{"compound": "orthorhombic tantalum pentoxide (Ta2O5)", "space_group": "Cmmm", "system": "+0.8% equibiaxial strain in (001)", "method": "DFT (PBEsol)", "longest distance from Ta to its first shell of neighbours [Å]": 2.214, "strain normal to the (001) plane [%]": -0.086}